Simulation summary

Crystal, Space group, Theory, Number of electrons in occupied 5d states per W atom, "Tungsten 5d band centre (filled states only, valence band top at zero) [eV]", Number of electrons in occupied 4d states per Mo atom, "Molybdenum 4d band centre (filled states only, valence band top at zero) [eV]", Number of electrons in occupied 4p states per Se atom, "Selenium 4p band centre (filled states only, valence band top at zero) [eV]"
W3MoSe4S4, #156, r²SCAN+rVV10, 4.9, -3.71, 5.3, -2.97, 4.2, -3.55